DFT results

| Formula | Symmetry | System | lab value | Theory | Calculated band gap [eV] |
|---|---|---|---|---|---|
| K₂TlVSe₄ | I4̄2m | uniaxial strain ∥ [001]: +2%, transverse dimensions constant | - | DD-PBE0 | 2.46 |
| Na₂PbGeSe₄ | Cm | (010) biaxial strain, ε = +2.25% | - | r²SCAN+rVV10+SOC | 1.15 |
| Ti₆InSb₂ | P6̄2m | - | - | r2SCAN meta-GGA | 0.00 |
| In₂PAs | P3m1 | (0001) biaxial strain, ε = -2.4% | - | HSE06 hybrid DFT | 0.61 |
| InGa₃As₄ | Pm | - | In0.25Ga0.75As (alloy, F-43m): band gap = 1.18 eV (film, strained on GaAs, optical measurement) | DFT-LDA | 0.00 |
| 8H-ZnS | - | - | band gap = 3.83 eV (8H) | DD-RSH-CAM | 4.10 |
| double perovskite Sr₂AlTaO₆ | - | - | - | WC | 3.65 |
| Fr₂WOCl₅ | I4mm | under 8 GPa pressure | - | DFT (PBEsol) | 0.00 |